unsupported 8-cation-layer (011) slab cleaved from ferroelectric o-HfO2 (Pca21), polar axis ∥ c, 1 (3 O → 2 N)/37 Å² per face
functional: r²SCAN+rVV10
remark: not checked against measurements
mean bond length of N bound to 4 cations (inside the film): 2.13 Å
mean Bader charge of N bound to 4 cations (inside the film): -1.69 e

a free-standing (110) film of 8 cation layers cut from polar orthorhombic (Pca21) ZrO2, polar axis c, with 3 × (O replaced by NH) on each face per 37 Å² cell
functional: r²SCAN+rVV10
remark: not checked against measurements
mean bond length of N bound to 4 cations (inside the film): 2.16 Å
mean Bader charge of N bound to 4 cations (inside the film): -1.64 e

freestanding Hf0.5Zr0.5O2 membrane with (112) faces and 8 cation layers, derived from the tetragonal P42/nmc polymorph, Miller indices referred to a 3.6 × 3.6 × 5.2 Å cell, alternating Hf and Zr planes, 1 O replaced by NH per 37 Å² cell on each surface
functional: r²SCAN+rVV10
remark: not checked against measurements; it may have no barrier to the lower form; only metastable
mean bond length of N bound to 4 cations (inside the film): 2.12 Å
mean Bader charge of N bound to 4 cations (inside the film): -1.65 e

a free-standing (0001) film of 6 cation layers cut from wurtzite (P63mc) AlN, 2×2 cell, with 3 × (OH⁻ added on the positive face and H⁺ added on the negative face) per 33 Å² cell
functional: r²SCAN+rVV10
remark: not checked against measurements
average bond length d_avg of N coordinated to 4 metal atoms at the surface with positive polarization charge: 1.91 angstrom
average Bader charge on N atoms bonded to 4 cations at the positively polarized surface: -2.37 e
average bond length of NH coordinated to 3 cations on the positively polarized surface: 2.01 angstrom
average net Bader charge of 3-fold cation-coordinated NH at the positive polar surface: -1.57 e
average bond length of NH2 coordinated to 2 cations on the positively polarized surface: 2.02 angstrom
average net Bader charge of 2-fold cation-coordinated NH2 at the positive polar surface: -0.83 e